La2Ge3Te5Se5 (Pmn21) by r²SCAN+rVV10 => E_form -0.82 eV atom⁻¹
Ni3InGeSi (P-6m2) by r²SCAN => bulk modulus 153 GPa